DFT results

* FeTe2 (Pa-3): r2SCAN+rVV10 total magnetic moment per atom 0.0 μB/atom
* La₄Zn₅P (P2₁/m): DFT-r2SCAN total magnetic moment per atom 0.0 μB/atom
* YGa₃Ge (P1̄): DFT-r2SCAN total magnetic moment per atom 0.0 μB/atom
* LaMn₂Au₄ (I4/mmm): DFT-r2SCAN total magnetic moment per atom 0.0 μB/atom